Computed values

CsPtSn4 (#140) / r2SCAN meta-GGA / ΔHf -0.31 eV per atom
BeMn2O4 (P21/c) / r2SCAN+U / net magnetization 0.00 μB per atom
LaMn4B4 (#86) / DFT (PBE) / maximum local moment m_max 1.12 Bohr magnetons / saturation magnetization 0.54 T / magnitude of the spin polarization at the Fermi level 63 % / lowest energy among non-FM spin configurations, referenced to FM 31 meV per magnetic atom
Cu3SnS4 (I-42m) / r2SCAN meta-GGA / net magnetization 0.00 μB per atom
Zr2Nb7Ga (P4/mmm) / DFT (PBE) / volumetric mass density 7.98 g cm⁻³ / energy relative to competing phases 39 meV/atom / atomization energy per atom 6.50 eV per atom / total density of states (TDOS) at EF 1.32 per eV per atom
NiCoSe2 (#129), double counting: fixed, kelvin: 600 / PBEsol+DMFT at 600 K with a fixed double counting, paramagnetic / paramagnetic DMFT band gap 0.0 eV / m*/m_band (DMFT) 1.5 / Sommerfeld parameter γ per f.u. in dynamical mean-field theory (DMFT) 17.5 mJ/(mol K²) / largest screened local moment along one axis from paramagnetic DMFT 0.5 Bohr magnetons / largest DMFT instantaneous on-site magnetic moment (z component) 1.60 Bohr magnetons
TmIrPtB (#153) / DFT (PBE) / bulk elastic modulus 177 GPa
cubic spinel cadmium dichromium tetraoxide / DFT (PBE) / volumetric mass density 5.71 g cm⁻³ / energy relative to competing phases -28 meV/atom / atomization energy per atom 4.80 eV per atom [expt.: density 5790 kg/m³]
Tl3SbTeSe2 (#19) / r2SCAN+rVV10 / bulk elastic modulus 23 GPa
LiY2CuSe4 (#166) / LAK / calculated minimum direct gap minus fundamental gap with the LAK functional 0.62 eV
Sr2ScRuO6 (#87) / r2SCAN meta-GGA / mean atomic volume 12.7 Å^3/atom
AsTeI (P3m1) / r2SCAN+rVV10 / ΔHf -0.12 eV per atom
BeHPO4·5H2O (#1) / r2SCAN+rVV10 / net magnetization 0.00 μB per atom
Co2Si-type dinickel germanide, ISPIN = 1 / r2SCAN meta-GGA / volumetric mass density 9.10 g cm⁻³ / atomization energy per atom 4.65 eV per atom / total density of states (TDOS) at EF 0.507 per eV per atom
AgBa2GaO5 (#123) / r2SCAN meta-GGA / ΔHf -1.96 eV per atom
Li3Ga(BO3)2 (#2) / r2SCAN meta-GGA / volumetric mass density 2.97 g cm⁻³ / energy relative to competing phases 14 meV/atom / atomization energy per atom 5.52 eV per atom
rock salt lithium iodide / DFT (PBE) / G-modulus 12.4 GPa / modulus of elasticity in tension 31 GPa [expt.: shear modulus 10.89 GPa (NaCl structure, polycrystal, 298 K, Voigt-Reuss-Hill average of single-crystal constants, from single-crystal elastic constants), Young's modulus 27.45 GPa (NaCl structure, polycrystal, 298 K, Voigt-Reuss-Hill average of single-crystal constants, from single-crystal elastic constants)]
BaBeSiO4 (#198) / r2SCAN meta-GGA / electronic contribution to the dielectric constant from r2SCAN 2.83
GdScTa2B6 (Pm) / r2SCAN meta-GGA / mean atomic volume 11.7 Å^3/atom
Ac2MgO4 (#64) / HSE06 hybrid DFT / ΔHf -3.21 eV per atom
Fe2O3 (Cm) / r2SCAN meta-GGA / volumetric mass density 4.86 g cm⁻³ / energy relative to competing phases 63 meV/atom / atomization energy per atom 5.20 eV per atom [expt.: Fe2O3 (R-3c): cohesive energy 4.97 eV per atom; Fe2O3 (hematite, R-3c): density 5.26 g/cm³ (from specific gravity)]
tetragonal Cu3AsS4 / HSE06 hybrid DFT / ΔHf -0.30 eV per atom [expt.: Cu3AsS4 (enargite, Pmn21): formation enthalpy -179 kJ/mol (298.15 K)]
Gd2ZnS4 (#7) / DFT (PBE) / volumetric mass density 5.42 g cm⁻³ / energy relative to competing phases 56 meV/atom / atomization energy per atom 4.64 eV per atom
Ba2CoH5 (#107) / HSE06 hybrid DFT / calculated Eg (direct) 0.41 eV
NiPdPt2O6 (#65) / r2SCAN meta-GGA / calculated Eg (direct) 1.05 eV
Cs2NaGaF6 (#225) / HSE06 hybrid DFT / calculated E_gap 8.48 eV
CeIr2Ge2 (P4/nmm) / DFT-LDA (remark: the magnetic order is undecided) / maximum local moment m_max 0.35 Bohr magnetons / saturation magnetization 0.00 T / magnitude of the spin polarization at the Fermi level 0.0 % / lowest energy among non-FM spin configurations, referenced to FM -2 meV per magnetic atom
LiFeS2 (#23) / r2SCAN meta-GGA / mean atomic volume 21.5 Å^3/atom
YbMg2Sb2 (#164) / r2SCAN+rVV10 / ΔHf -0.84 eV per atom
Ag3Ni2F7 (#8) / r2SCAN+U / energy relative to competing phases 12 meV/atom
CsAuAs2 (#12) / HSE06 hybrid DFT / calculated E_gap 0.52 eV
LiAlV4O6 (C2/m) / PBE+U / mean atomic volume 9.8 Å^3/atom